First-principles data

Task: estimate the M08-HX result for K3NO3 (space group I4cm).
Answer: computed HOMO-LUMO gap 4.426 eV

Q: What does GFN1-xTB (tight binding) give for the point defect As_Ge (site 4 of 8) in Ge11Si (space group C2) (1 in 33)?
A: The computed HOMO-LUMO gap is 0.000 eV.

Task: estimate the r2SCAN+D3(BJ) result for the neutral point defect In_Se (site 7 of 8) in In7GaSe8 (space group P3m1) (48-atom cell).
Answer: computed HOMO-LUMO gap 0.000 eV

Task: estimate the MS-B86bl result for the point defect Sb_In in InN (space group F-43m) (1 in 16).
Answer: computed HOMO-LUMO gap 0.023 eV

Q: What does HSE06 give for the neutral point defect As_i in Ga6Al2N3As5 (space group P1) (32-atom cell)?
A: The computed HOMO-LUMO gap is 0.000 eV.

Task: estimate the HSE06 result for the point defect Zr_Ti in TiPtSi (space group Pnma) (1 in 8).
Answer: computed HOMO-LUMO gap 0.000 eV

Q: What does PBEsol give for a neutral H interstitial in In5GaN6 (space group P2) (24-atom cell) (remark: doubtful: it relaxed to a cell whose proportions differ from the given one's by over 8%)?
A: The computed HOMO-LUMO gap is 0.000 eV.

Q: What does LAK give for the point defect Cu_Sn in rock-salt SnSe (1 in 16)?
A: The computed HOMO-LUMO gap is 0.000 eV.

Q: What does r2SCAN0 give for the point defect Ru_Ni in trirutile NiTa2O6 (1 in 4)?
A: The computed HOMO-LUMO gap is 3.184 eV, the total spin moment per cell is 6 Bohr magnetons and the largest on-site spin moment is 1.794 Bohr magnetons.

Task: estimate the HSE06 result for a neutral Pd vacancy (next to 2 Se and 4 Te) in Pd2Te3Se (space group P21) (24-atom cell).
Answer: computed HOMO-LUMO gap 0.000 eV

Task: estimate the PBEsol result for the neutral point defect Cu_i in LaAuO3 (space group P21/m) (30-atom cell).
Answer: computed HOMO-LUMO gap 0.094 eV

Task: estimate the DD-RSH-CAM result for the point defect Cd_Ga in Zn2GaNO2 (space group Cmc21) (1 in 6).
Answer: computed HOMO-LUMO gap 1.796 eV, total spin moment per cell 1 Bohr magnetons and largest on-site spin moment 0.438 Bohr magnetons